Simulation summary

H segregant at the Σ3 (111)[1-10] STGB in bcc Ta, one solute atom per 0.76 nm² by r²SCAN (remark: not checked against measurements; the host has moments that may be an artifact) → E_seg^FS (interstitial site in bulk Ta → most stable site on either fracture surface, negative = bound) -0.49 eV